Simulation summary

Within GGA-PBE, NaLuSSe in I41md, tetragonal (+0.5% uniaxial strain along [110]) is found to have a calculated electronic band gap of 1.97 eV. Within LDA, ZnCaO2 in P3m1, trigonal (-3% biaxial strain in the (11-20) plane) is found to have an ε_zz (z normal to the (11-20) plane) of 4.258 %.